- Al (space group Fm-3m), cleavage through a sheet of Ag on Al sites in the (111) plane, 3.63 Ag per nm² or 1 per 4 primitive cells of the plane, neutral cell, cut between atomic planes 2.30 Å apart: DFT (r2SCAN) (remark: not checked against measurements) rigid ΔW$_{sep}$ per Ag atom (doped minus pure crystal) -0.32 eV, σ$_{max}$ of the rigid traction–separation curve 12.2 GPa, relative change in maximum cleavage stress compared with the pristine crystal -10.0 %
- Cu (space group Fm-3m), cleavage through a sheet of Ag on Cu sites in the (111) plane, 4.52 Ag per nm² or 1 per 4 primitive cells of the plane, neutral cell, cut between atomic planes 2.06 Å apart: r2SCAN+rVV10 on r2SCAN geometries (remark: not checked against measurements) rigid ΔW$_{sep}$ per Ag atom (doped minus pure crystal) -0.42 eV, σ$_{max}$ of the rigid traction–separation curve (estimated at the r²SCAN peak position) 21.6 GPa, estimated change in peak cohesive stress (σ$_{max}$ − σ$_{max}$,pure)/σ$_{max}$,pure at the r2SCAN peak-traction opening -10.0 %
- hexagonal cobalt metal (space group P6$_{3}$/mmc, hexagonal), cleavage fracture on a (0001) plane decorated with Ag_Co substitutional defects, 1 Ag per 4 primitive in-plane unit cells (planar density 4.78 × 10¹⁴ cm⁻²), electrically neutral cell, fracture plane between layers initially 1.98 Å apart: RPBE on rescaled PBEsol geometries (remark: not checked against measurements) rigid ΔW$_{sep}$ per Ag atom (doped minus pure crystal) -0.83 eV, maximum traction under rigid separation (estimated at the PBEsol peak-traction opening) 25.1 GPa, relative change in cohesive strength vs. the pure crystal (estimated at the separation where the PBEsol traction peaks) -13.3 %